Q: What does DFT-HSE06 give for N on O's site near the interface of amorphous Al2O3 on amorphous InGa3Zn2O8 (2.5 Å into the amorphous InGa3Zn2O8 from interface 1) (remark: one site in one model; a metastable level; the glass itself may hold the carrier; includes a wider rearrangement of the stack; an unsure charge correction; this method missed its lab check)?
A: The transition level above valence band of amorphous InGa3Zn2O8 (+5/+4) is 2.81 eV, the transition level above valence band of amorphous InGa3Zn2O8 (+4/+3) is 2.39 eV, the transition level above valence band of amorphous InGa3Zn2O8 (+3/+2) is 1.98 eV and the transition level above valence band of amorphous InGa3Zn2O8 (+2/+1) is 2.47 eV.

Q: What does HISS give for nitrogen on the oxygen site near the interface of a-HfO$_{2}$ on a-InGa$_{3}$Zn$_{2}$O$_{8}$ (at a depth of 1.9 Å in amorphous HfO$_{2}$ from interface 1, with 3 Hf and 1 Zn nearest neighbors) (remark: one site in one model; a metastable level in HSE06; the same calculation in HSE06 missed its lab check)?
A: The transition level above valence band of amorphous InGa3Zn2O8 (0/-1) is 2.72 eV.